First-principles data

compound; space group; system; functional; lowest ω_opt(Γ) (< 0 if imaginary) [cm-1]
TaNiSi; F4̄3m, no. 216; -; optB88-vdW; 226.5
S; P3₂21, no. 154; -; r²SCAN+D3(BJ); 122.7
BiTeCl; P6₃mc, no. 186; +1.5% uniaxial strain along [0001]; rVV10; 19.36
LiCrRu₂; Fm3̄m, no. 225; -0.5% biaxial strain in the (001) plane; DFT (PBE); 104.5